Calculated properties

Ba4CaCu3O9 in Pm-3n by r2SCAN -> Vzz at the Ba nucleus -7.99 ×10²¹ V/m², asymmetry parameter of the electric field gradient at Ba 0.00, magnitude of e²qQ/h at the Ba site 45.6 MHz, highest-frequency Ba NQR line 22.8 MHz, Vzz at the Ca nucleus 0.00 ×10²¹ V/m², Vzz at the Cu nucleus 9.73 ×10²¹ V/m²
Cs2PbCeSe4 in P2/m by r2SCAN+rVV10 -> Vzz at the Pb nucleus 4.04 ×10²¹ V/m², asymmetry parameter of the electric field gradient at Pb 0.21